Computed values

Q: What does transition-state theory on HSE06-D3(BJ)//r2SCAN+rVV10 give for the reaction tBuCOOH → C5H10O2(CH3)* (in which the surface's Si-C bond parts, with what it took from the surface in brackets; tBuCOOH = pivalic acid) on model SiOCH: methylated a-SiO2, 2.8 Si-CH3 nm⁻², 1.4 OH nm⁻² (1.45 nm² cell, gas at 10 Pa) (remark: r2SCAN+rVV10 missed its lab check on sticking probabilities; one patch of a glass that a learned potential made; the slab may have a lower form; with estimated vibrations)?
A: The log10 of the net rate per site in s⁻¹, ignoring competing reactions (150 °C) is -31.8, the log10 of the net rate per site in s⁻¹, ignoring competing reactions (250 °C) is -26.0, the log10 of the net rate per site in s⁻¹, ignoring competing reactions (350 °C) is -22.0 and the log10 of the net rate per site in s⁻¹, ignoring competing reactions (450 °C) is -19.2.

Q: What does transition-state theory on r2SCAN+rVV10 give for the reaction [C5HF6O2]* + HfCp(NMe2)3 → NMe2* + [C5HF6O2]Hf(C5H5)(NMe2)2 (HfCp(NMe2)3 = (cyclopentadienyl)tris(dimethylamido)hafnium) at a full inhibitor layer of hexafluoroacetylacetone (enol) (bound by Hhfac + NH2* → C5HO2F6* + NH3; 1.7 per nm²) on amorphous Si3N4 with 4.3 NH2 and 4.3 NH per nm² (1.16 nm² cell, gas at 10 Pa) (remark: not checked against measurements; a higher saddle may lie on the way; its edge-sharing tetrahedra may be unusually reactive; one patch of a glass that a learned potential made; the slab has a lower form; with estimated vibrations)?
A: The log10 of the net rate per site in s⁻¹, ignoring competing reactions (150 °C) is -32.5, the log10 of the net rate per site in s⁻¹, ignoring competing reactions (250 °C) is -27.1 and the log10 of the net rate per site in s⁻¹, ignoring competing reactions (350 °C) is -23.5.